Computed values

Compound  Space group  Functional  Result  lab value
ZrPd3Au2  Cmmm  r2SCAN  reflectance (λ = 450 nm) 54 %; reflectance (λ = 550 nm) 53 %; reflectance (λ = 633 nm) 54 %; reflectance (λ = 650 nm) 54 %  -
NiB (nickel monoboride)  Pnma  r2SCAN  modulus of rigidity 122 GPa; elastic modulus (E) 319 GPa; Poisson's ratio 0.31; ρ 7.28 g/cm3; bulk modulus −V(∂P/∂V) 274 GPa; universal anisotropy 0.10  NiB (Cmcm): density 7.195 g/cm³ (X-ray)
CuAs7PS7Br  P21/c  r²SCAN+rVV10  formation energy from the elements -0.2 eV/atom  -
SnCaSb  Cmcm  r²SCAN+rVV10  principal component of the electric field gradient at the calcium site 1.33 ×10²¹ V/m²; asymmetry parameter η of the Ca EFG tensor 0.22; Ca quadrupolar coupling constant CQ (absolute value) 1.31 MHz; highest-frequency Ca NQR line 0.280 MHz; principal component of the electric field gradient at the tin site -6.86 ×10²¹ V/m²; asymmetry parameter η of the Sn EFG tensor 0.68  -